Computed values

When a (010)-oriented Ba6NO3F2 surface in No. 12 (slab thickness = 17.6 Å) is calculated with HSE, the DOS near EF (about ±0.2 eV) is 0.245 states/eV per atom.
When the (100) surface of PdAu4In intermetallic in No. 12 (slab thickness = 4.3 Å) is calculated with HSE (remark: doubtful), the DOS near EF (about ±0.2 eV) is 0.272 states/eV per atom.
When the (110) surface of MgNi2Ga intermetallic in No. 123 (slab thickness = 6.2 Å) is calculated with HISS+SOC (remark: doubtful), the DOS near EF (about ±0.2 eV) is 0.541 states/eV per atom.
When the (10-10) surface of Ti2Si (titanium silicide) in No. 189 (slab thickness = 11.8 Å) is calculated with GGA-PBEsol, the DOS near EF (about ±0.2 eV) is 0.960 states/eV per atom.
We ran r²SCAN+SOC on the (110) surface of TiW3 in Fm-3m (6.7 Å film) and found that its DOS near EF (about ±0.2 eV) is 0.962 states/eV per atom.
We ran HSE on the (10-10) surface of Mg3La3PdIn2 intermetallic in No. 189 (slab thickness = 19.8 Å) and found that its DOS near EF (about ±0.2 eV) is 0.815 states/eV per atom.
When the (010) surface of CrIr2Rh intermetallic in No. 40 (slab thickness = 9.3 Å) is calculated with r²SCAN, the DOS near EF (about ±0.2 eV) is 1.075 states/eV per atom, the DOS spin polarization near EF is 33.47 % and the maximum atom-resolved spin moment is 2.953 μB.
When a (110)-oriented Ti3PN surface in No. 63 (slab thickness = 9.1 Å) is calculated with LDA, the DOS near EF (about ±0.2 eV) is 0.776 states/eV per atom.